Calculated properties

Calculations on hexagonal ordered InGa0.5Al0.5Se3 [P-6m2] with SevenNet-l3i5 (machine-learned potential) yield an enthalpy of formation of -0.5 eV per atom.
With PET-OMat-S (machine-learned potential), we obtain for rhombohedral ordered Sc0.875Al0.125N [R-3m] an enthalpy of formation of -1.9 eV per atom.
Calculations on CsCl-type HgMn [Pm-3m] with MACE-MPA-0 (machine-learned potential) (remark: not the ground state) yield an enthalpy of formation of 0.3 eV per atom. Measurements on it find a formation enthalpy of -1 kcal/mol.
Calculations on WMoN2 [P63/mmc] with DFT (PBE) yield an enthalpy of formation of -0.3 eV per atom.
With PBE+U, we obtain for monoclinic FeCrBa2O5 [Cc] an enthalpy of formation of -2.4 eV per atom.
Calculations on CaCu5-type Ir5Th with DFT (PBEsol) yield an enthalpy of formation of -0.4 eV per atom.
Calculations on monoclinic ordered Ga0.5In0.5As0.25Sb0.75 [Pm] with MACE-MPA-0 (machine-learned potential) yield an enthalpy of formation of -0.1 eV per atom.
Calculations on Mg2BrCl3 [C2/m] with DFT (r2SCAN) (remark: doubtful: it includes the strain energy of another functional's geometry) yield an enthalpy of formation of -2.1 eV per atom.
Calculations on cubic CuNb3 [Pm-3m] with DFT (r2SCAN) yield an enthalpy of formation of 0.2 eV per atom.
Calculations on rhombohedral VTa2N3 [R32] with DFT (LDA) yield an enthalpy of formation of -1.5 eV per atom.
With DFT (LDA), we obtain for Ga5Al3Sb3As5 [P3m1] an enthalpy of formation of -0.2 eV per atom.
Calculations on Hf3TiN4 [Pm-3m] with PET-OMAD-S (machine-learned potential) yield an enthalpy of formation of -1.9 eV per atom.
Calculations on tetragonal RuHfSr2O6 [P4/mbm] with DFT (PBE) (remark: doubtful: it includes the strain energy of another functional's geometry) yield an enthalpy of formation of -2.5 eV per atom.
Calculations on trigonal ordered In2Se0.75S0.25 [P3m1] with DFT (LDA) (remark: doubtful: it includes the strain energy of another functional's geometry) yield an enthalpy of formation of -0.4 eV per atom.
With DFT (PBE), we obtain for rhombohedral ordered HgS0.6Se0.2Te0.2 [R3m] an enthalpy of formation of -0.3 eV per atom.
Calculations on orthorhombic ordered In0.2Al0.8As0.8Sb0.2 [Imm2] with TPSS (remark: doubtful: it includes the strain energy of another functional's geometry) yield an enthalpy of formation of -0.3 eV per atom.
Calculations on AlB7N8 [P-6m2] with DFT (LDA) (remark: doubtful: it includes the strain energy of another functional's geometry) yield an enthalpy of formation of -1.1 eV per atom.
Calculations on Li3SbS3 [R3c] with DFT (PBEsol) yield an enthalpy of formation of -1.0 eV per atom.
With PBEsol+D3(BJ), we obtain for monoclinic ordered GaSe0.5S0.5 [Cm] an enthalpy of formation of -0.7 eV per atom.
With PBE+D3(BJ), we obtain for orthorhombic GaAuCl4 [Cmmm] an enthalpy of formation of -0.7 eV per atom.
Calculations on orthorhombic TiZr2Sn3O9 [Amm2] with SevenNet-0 (machine-learned potential) yield an enthalpy of formation of -2.4 eV per atom.
Calculations on tetragonal In3AsSb2 [I-4m2] with SCAN yield an enthalpy of formation of -0.2 eV per atom.
With MACE-MPA-0 (machine-learned potential), we obtain for TiVMn [Imma] an enthalpy of formation of -0.3 eV per atom.
Calculations on GeVCSn [Pmm2] with DFT (r2SCAN) yield an enthalpy of formation of 0.5 eV per atom.
With PET-OMat-S (machine-learned potential), we obtain for tetragonal ordered Ta0.5Nb0.5 [P4/nmm] (P4/nmm order with 75% unlike pairs) an enthalpy of formation of 0.0 eV per atom.
With DFT (PBE), we obtain for tetragonal Hf2SeSH4 [P4/mmm] an enthalpy of formation of -0.3 eV per atom.
With SevenNet-l3i5 (machine-learned potential), we obtain for orthorhombic Sn8NiCo [C222] an enthalpy of formation of -0.1 eV per atom.
Calculations on orthorhombic ordered Si0.5Ge0.5 [Imm2] with DFT (PBE) yield an enthalpy of formation of 0.0 eV per atom.
Calculations on tetragonal Ag3LaBa2O6 [P4/mmm] with r2SCAN+rVV10 (remark: doubtful: it includes the strain energy of another functional's geometry) yield an enthalpy of formation of -1.9 eV per atom.
Calculations on tetragonal Ni4ZrSrSi4 [P4mm] with SevenNet-l3i5 (machine-learned potential) yield an enthalpy of formation of -0.7 eV per atom.
Calculations on Nb5P6 [P63/mcm] with DFT (PBEsol) (remark: doubtful: it includes the strain energy of another functional's geometry) yield an enthalpy of formation of -0.7 eV per atom.
With DFT (r2SCAN), we obtain for Pt3Pd5Ge8 [Pm] (remark: doubtful: it includes the strain energy of another functional's geometry) an enthalpy of formation of -0.4 eV per atom.